Mg₃CuAl₃Ge₂ (101̄0) (P6̄2m), t_film = 11.6 Å
functional: HSE06
WF: 3.89 eV

Ti₂WCu₄Al (010) (P2₁/m), t_film = 8.4 Å
functional: r2SCAN
WF: 3.85 eV

CoAu5In4 (Cm), (010) surface, 6.6 Å film
functional: HSE06
remark: doubtful
WF: 4.32 eV

ZrFeRhGa (110) (F4̄3m), t_film = 8.6 Å
functional: LDA
WF: 4.27 eV

RuCoCuAl (F-43m), (110) surface, 8.2 Å film
functional: HISS
remark: doubtful
WF: 4.25 eV

Ni2GeSi (Pmc21), (010) surface, 16.9 Å film
functional: r2SCAN
WF: 4.35 eV

HT-TiPtGe (Pnma), (001) surface, 15.0 Å film
functional: HSE06
WF: 4.53 eV

PtV₂Te₆, two-dimensional (2D) nanosheet
functional: r2SCAN
WF: 5.13 eV

Ta₂AuAl (110) (P4/mmm), t_film = 4.0 Å
functional: LDA
WF: 4.38 eV

ZrNi₂Si (101̄0) (P6₃/mmc), t_film = 10.2 Å
functional: PBEsol
WF: 3.73 eV

Hf5MnFe4 (P4/mmm), (110) surface, 6.6 Å film
functional: r2SCAN
WF: 4.49 eV

NbSn₂ (100) (I4/mmm), t_film = 5.4 Å
functional: r2SCAN+SOC
WF: 4.45 eV

IrCo₅ (101̄0) (P6̄2m), t_film = 11.3 Å
functional: r2SCAN
WF: 4.47 eV

ZrAuGa, film with its surfaces parallel to the (110) planes, approximately 13 Å thick, with Tl on the outermost Ga sites
functional: BEEF-vdW
WF: 4.54 eV

V8Mo3 (C2/m), (001) surface, 11.3 Å film
functional: PBEsol
WF: 4.05 eV

CaMg5La2 (I4/mmm), (100) surface, 7.4 Å film
functional: PBEsol
WF: 3.25 eV

La₅Se₄S (110) (I4/mmm), t_film = 12.0 Å
functional: r2SCAN
WF: 2.29 eV

CaLa₂Pd (110) (Pnma), t_film = 9.0 Å
functional: r2SCAN+rVV10+SOC
WF: 2.78 eV

Ta4Co5 (I4/mmm), (100) surface, 4.0 Å film
functional: PBEsol
WF: 3.99 eV

Y₂ZrSb₃ (100) (I4/mmm), t_film = 8.5 Å
functional: LDA
WF: 3.86 eV

rock salt GaN (110) (Fm3̄m), t_film = 13.4 Å
functional: PBEsol+D3(BJ)
WF: 4.76 eV
expt.: GaN (P63mc): work function 4.1 eV

HfTaS₃Se (Pm), two-dimensional (2D) nanosheet, 1 monolayer
functional: optB88-vdW
remark: doubtful
WF: 5.37 eV

RuIr₃ (101̄0) (P6₃/mmc), t_film = 9.4 Å
functional: SG4
WF: 5.41 eV

La₂SbSe (112̄0) (R3̄m), t_film = 8.9 Å
functional: TM
WF: 3.10 eV

La₂GaAl₅ (010) (Amm2), t_film = 16.5 Å
functional: N12
WF: 3.23 eV

ScSbSeTe₂, Bi_{Se} in a sheet, substituted fraction x = 1/4
functional: r2SCAN
remark: doubtful
WF: 5.22 eV

Sc₂TaNbGe₂ (001) (P4̄m2), t_film = 14.7 Å
functional: PBEsol
WF: 2.73 eV

YRuO4 (P21/c), (001) surface, 3.6 Å film
functional: HISS+SOC
WF: 5.58 eV

HfTi₂Ga₂ (100) (P4/mbm), t_film = 14.4 Å
functional: HISS
WF: 4.11 eV

SrRuRhSi₂ (100) (I4̄m2), t_film = 4.2 Å
functional: MGGAC
WF: 3.80 eV

RuGeSi (001) (P4/nmm), t_film = 16.1 Å
functional: HSE06
WF: 4.79 eV

Pd₃Ge (010) (Pnma), t_film = 11.6 Å
functional: r2SCAN
WF: 4.45 eV